Calculated properties

Formula  Space group  System  Functional  Remark  Surface energy γ [J/m^2]
C14 HfAl2  P6_3/mmc  (10-10) face, 4.5 Å slab  LDA  doubtful: it includes the strain energy of another functional's geometry  1.9
InGa3AlP5  R3m  (11-20) face, 3.9 Å slab  PET-OMAD-S (machine-learned potential)  -  0.7
GeSiO4  C2221  (110) surface, 5.1 Å film  MACE-MPA-0 (machine-learned potential)  -  0.6
PtCu5  C2/m  (010) surface, 11.8 Å film  PBE  -  1.4
L10 CoPt  P4/mmm  (110) face, 7.5 Å slab  PBEsol  -  2.6
InBP2  P3m1  (11-20) face, 5.5 Å slab  PBE+D3(BJ)  doubtful: it includes the strain energy of another functional's geometry  0.5
Ni2Cu3  R-3m  (10-11) surface, 4.3 Å film  MEAM (force field)  -  1.6
C49 HfSi2  -  (001) face, 7.3 Å slab  r2SCAN  doubtful: it includes the strain energy of another functional's geometry  1.6